Computed values

EuPt4In (F-43m), (100) surface, ending in half a plane of Eu over 2 Pt
functional: DFT (r2SCAN)
outer atoms move out from slab middle (Eu): -0.17 Å

Ba2NiRhO6 (Fm-3m), (110) surface, ending in 2 O over Ba2NiRhO2, from the bulk band edges
functional: hybrid DFT (HSE06)
ionization potential: 6.56 eV

MgCd₃O₄ (#215), missing cadmium atom
functional: r²SCAN with HSE06 band edges
transition level above valence band (-1/-2): 1.59 eV
transition level below conduction band (-1/-2): 0.24 eV

rock-salt ZrC, carbon vacancy (v_C) diffusion, path: the easiest
functional: r²SCAN on a learned potential's paths
migration barrier: 3.93 eV

NdSBr (100) surface (#14), outermost layer Br, subsurface Nd, from the bulk band edges
functional: hybrid DFT (HSE06)
remark: 4f levels left out
electron affinity: 3.46 eV

Nb₃Cr₃N (#227), isolated Mg solute atom
functional: DFT (r2SCAN)
remark: it replaces Nb
heat of solution at saturation: 1.15 eV
change of volume: -0.9 Å³ per solute atom

α-SnO, complex formed by oxygen-site fluorine and oxygen-site nitrogen
functional: DFT (r2SCAN)
binding energy (positive if they attract) (F_O(+1) + N_O(-1) → F_O–N_O(0)): 0.29 eV

Ga₂SbSe₄ (#126), selenium-site iodine
functional: r²SCAN+rVV10 with HSE06 band edges
zero phonon line (hole capture at charge -3): 1.55 eV
relaxation energy (hole capture at charge -3): 0.21 eV
mean phonon energy (hole capture at charge -3): 18 meV
lower bound on the Huang Rhys factor (hole capture at charge -3): 11.4
classical barrier to nonradiative capture (hole capture at charge -3): 2.13 eV
emission peak if radiative (hole capture at charge -3): 1.34 eV

ZnBeO₂ (102) surface (#122), outermost layer O, subsurface Zn₂Be₂O₂, from the bulk band edges
functional: DFT (r2SCAN)
electron affinity: 3.33 eV

clinopyroxene ZnSiO₃, zinc-site chromium, site multiplicity 4, Wyckoff letter e, coordinates 0 0.77 0.25
functional: r²SCAN with HSE06 band edges
unpaired electrons (charge +3): 1
unpaired electrons (charge +2): 2
unpaired electrons (charge +1): 3
unpaired electrons (charge 0): 4

TaI2Cl2 (Immm), Cl vacancy
functional: r²SCAN+rVV10 with HSE06 band edges
transition level above valence band (+1/0): 1.37 eV
transition level below conduction band (+1/0): 0.63 eV

tetragonal double perovskite Sr₂GaSbO₆
functional: DFT (r2SCAN)
volume: 12.2 Å³ per atom

MnFe(BO3)2 (P-1), (011) surface, ending in 2 O over MnFeB2O2, from the bulk band edges
functional: r²SCAN+U
electron affinity: 6.34 eV

CuC2N3 (Cmcm), interstitial H
functional: r²SCAN+rVV10 with HSE06 band edges
unpaired electrons (charge +1): 0.00
unpaired electrons (charge 0): 1
unpaired electrons (charge -1): 0.00

Na₂CN₂ (001) surface (#12), outermost layer Na, subsurface N
functional: DFT (r2SCAN)
surface energy: 0.41 J/m²

Ba₅Sb₃ (0001) surface (#193), outermost layer a half-occupied layer of Ba, subsurface Ba₃Sb₃, from the bulk band edges
functional: hybrid DFT (HSE06)
electron affinity: 1.67 eV